First-principles data

ZrNbSi (space group P-62m) | DFT-r2SCAN | volume 18.1 Å³ per atom
Ag2HgBr4 (space group I-4) | HSEsol | volume 31.0 Å³ per atom
LaFeN2 (space group P3_121) | DFT-r2SCAN | volume 14.8 Å³ per atom
ZnMnSe2 (space group Pna2_1) | r²SCAN+rVV10 | volume 23.5 Å³ per atom
FeRuBr6 (space group C2/m) | PBE+U | volume 35.7 Å³ per atom
CaIn (space group Pm-3m) | DFT-r2SCAN | volume 28.3 Å³ per atom
RbNaZrF6 (space group Pnma) | r²SCAN0 | volume 17.8 Å³ per atom
CdNi3Mn6F20 (space group P2) | r²SCAN+U | volume 12.5 Å³ per atom